compound & symmetry & system & functional & result & experiment \\
\hline
BiNaSe$_2$ & R$\bar{3}$m, no. 166 & - & HSE06 & computed E$_g$ 1.70 eV & - \\
NaSbS$_2$ & P1, no. 1 & - & r²SCAN & bulk elastic modulus 22 GPa & - \\
NiPd4Pt8Al & Amm2 & (117) surface & r²SCAN & E$_{ad}$ (intact H$_2$O, r2SCAN) -0.69 eV & - \\
IrCuAl2 & Fm-3m & - & r2SCAN+rVV10 & volume per atom 13.2 A^3/atom & - \\
6H-SiC (10$\bar{1}$0) surface & P6$_3$mc, no. 186 & - & r2SCAN+rVV10 & E$_{surf}$ 3.82 J m⁻² & SiC (phase not stated): mean surface energy 2.8 J/m² (ceramic) \\
Mn7Fe5Ge6 & Amm2 & (100) surface & r²SCAN & E$_{surf}$ 1.46 J m⁻² & - \\
Ga$_2$AuLiO$_4$ & P$\bar{3}$m1, no. 164 & - & r²SCAN & net magnetization 0.00 Bohr magnetons per atom & - \\
Ba8Ge19WSi12O72 & Pm & - & r²SCAN & E$_f$ -2.45 eV per atom & - \\
TaPt9In2 & P-3m1 & - & r²SCAN & net magnetization 0.00 Bohr magnetons per atom & - \\
CeCoGa & C2/m & - & PBEsol & bulk elastic modulus 98 GPa & - \\
ThCu$_2$Ba$_2$S$_5$ & C2/m, no. 12 & elements: metals & r²SCAN & formation energy E$_f$ of the most favorable swap defect between two different elements 1.59 eV & - \\
CaMgBe4N4 & P-3m1 & - & r²SCAN & theoretical density 3.13 g cm⁻³; formation energy with respect to competing phases 59 meV/atom; cohesive energy (E$_{coh}$) 5.00 eV per atom & - \\